First-principles data

* monoclinic Cs1 Mo1 Na1 O4 (Cc): r²SCANh theoretical minimum vertical gap between the valence and conduction bands 6.17 eV, density ρ 3.33 g/cm3, energy relative to competing phases 32 meV per atom
* Hf2Co2SbAs (P-4m2): HSE06 theoretical minimum vertical gap between the valence and conduction bands 1.61 eV
* monoclinic diiodine tetroxide (IO₂) (C2): r²SCAN+rVV10 density ρ 4.68 g/cm3, energy relative to competing phases 128 meV per atom, atomization energy per atom 2.53 eV atom⁻¹; vs experiment: IO2 (P21/c): density 4.97 g/cm³
* orthorhombic Au1 Cs2 S4 Ta1 (Fddd): HSEsol magnetic moment 0.0 μ_B/atom
* thortveitite-type dimanganese diphosphate (C2/m): HSE06 theoretical band gap 5.3 eV
* tetragonal tripotassium hexafluoronickelate (K₃NiF₆) (I4/m): r²SCAN+U mean atomic volume 16 A^3/atom
* monoclinic Ca2 Mn1 Ni1 O6 (P2₁/c): PBE theoretical minimum vertical gap between the valence and conduction bands 0.19 eV
* cubic I1 Pt1 Tl3 (Pm3̄m): HSE06 theoretical band gap 0.0 eV
* hexagonal Li2 N5 O5 V8 (P6̄m2): r²SCAN (remark: the magnetic order is undecided) magnetic moment 0.0 μ_B/atom
* monoclinic Li1 Lu2 Nb1 O6 (P2₁): HSE06 formation energy per atom -3.2 eV atom⁻¹
* Li2Ti2WOF14 (Cc): r²SCAN+rVV10 magnetic moment 0.0 μ_B/atom
* triclinic Ag1 I4 Na2 (P1̄): r²SCAN mean atomic volume 35 A^3/atom
* trigonal Na3InCl6 (P-31c): PBE shear modulus 7.5 GPa, Young's modulus 20 GPa
* tetragonal Li2 Sb2 Sr1 (I4/mmm): PBE formation energy per atom -0.7 eV atom⁻¹
* tetragonal praseodymium disilicide (PrSi₂) (I4₁/amd): r²SCAN density ρ 5.16 g/cm3, energy relative to competing phases 10 meV per atom, N(E_F) 0.44 per eV per atom; vs experiment: density 5.46 g/cm³ (tetragonal, 298 K)
* orthorhombic potassium magnesium trichloride: r²SCAN density ρ 2.34 g/cm3, energy relative to competing phases 9 meV per atom, atomization energy per atom 3.50 eV atom⁻¹; vs experiment: density 2.34 g/cm³ (orthorhombic perovskite, single crystal, direct density measurement)
* MnV2O7 (C2): r²SCAN magnetic moment 0.0 μ_B/atom
* rhombohedral K1 Li2 P1 (R3̄m): r²SCAN+rVV10 density ρ 1.61 g/cm3, energy relative to competing phases 5 meV per atom, atomization energy per atom 2.58 eV atom⁻¹
* orthorhombic Ba5 Pd1 Zn2 (Fmmm): r²SCAN density ρ 4.87 g/cm3, atomization energy per atom 2.38 eV atom⁻¹
* FeAlO2 (R-3m): r²SCAN+U bulk modulus K 177 GPa
* hexagonal Mo1 Se1 Te1 (P6̄m2), gap: HSE06, wavelength: 589, thickness: 500: r²SCAN+rVV10 theoretical Kane parameter E_p for the transition across the lowest direct bandgap 0.02 eV
* trigonal copper germanium selenide (Cu₂GeSe₃) (P31m): r²SCAN magnetic moment 0.0 μ_B/atom
* rhombohedral C2 Ca1 O6 Tl2 (R3̄m): optB86b-vdW magnetic moment 0.0 μ_B/atom
* tetragonal Co1 Cu1 F6 K2 (P4₂/mcm): r²SCAN+U spin polarisation of the current along its most favourable direction 0.0 %, maximum altermagnetic splitting ΔE_max 0.00 eV, average altermagnetic (AM) splitting of opposite-spin bands 0.000 eV, E(lowest non-altermagnetic order) − E(lowest altermagnetic order) -2.8 meV per magnetic atom
* tetragonal Ag2 As1 K1 O4 (I4̄2m): r²SCAN magnetic moment 0.0 μ_B/atom
* tetragonal Gd1 Os2 Si2 (I4/mmm): r²SCAN bulk modulus K 171 GPa
* orthorhombic Ge1 O6 V2 (Pnnm): r²SCAN density ρ 5.18 g/cm3, atomization energy per atom 5.71 eV atom⁻¹
* hexagonal caesium dithionate (Cs₂S₂O₆) (P6₃mc): HSE06 theoretical band gap 7.0 eV
* rhombohedral F3 K1 Pb1 (R3̄): PBE0 formation energy per atom -2.6 eV atom⁻¹
* NiSeO3 (Pnma): r²SCAN+U largest atomic magnetic moment 1.71 Bohr magnetons, μ_0M 0.00 T, energy of the lowest non-ferromagnetic order relative to the ferromagnetic state -20 meV per magnetic atom; vs experiment: ordered moment 2.11 μB (perovskite, for Ni, 2.3 K, neutron powder diffraction)
* monoclinic C15 Th2 (C2/m), no spin: r²SCAN+rVV10 formation energy per atom 0.0 eV atom⁻¹
* monoclinic Cl4 Cr2 O2 Zn1 (P2₁/c): r²SCAN+rVV10 (remark: the magnetic order is undecided) largest atomic magnetic moment 2.41 Bohr magnetons, μ_0M 0.42 T, energy of the lowest non-ferromagnetic order relative to the ferromagnetic state 0.0 meV per magnetic atom